| Crystal | System | Functional | Remark | Quadrupole coupling C_Q of ⁷¹Ga [MHz] |
|---|---|---|---|---|
| amorphous InGaZnO4 with a low mass density of 4.75 g cm⁻³ | Ga atom (bonded to 4 O; 2.30 Å from the defect) at an O vacancy (charge +2; the missing O was bonded to 1 In, 1 Ga and 1 Zn; nearest metals Zn at 1.7 Å, In at 2.3 Å, Ga at 2.3 Å, Ga at 3.3 Å and Zn at 3.5 Å) | LAK on r2SCAN geometries | such values missed their lab check; a learned potential made the glass | 23.9 |